Simulation summary

Compound, Symmetry, Method, Bulk modulus [GPa]
SmGdCrNiSi4, Pmmn, DFT (r2SCAN), 110
FeCoNi2Al2, P-3m1, DFT (r2SCAN), 174
CrOsO4, P2/c, r2SCAN+U, 225
Mg6Mo2O9, C2/m, r2SCAN+U, 159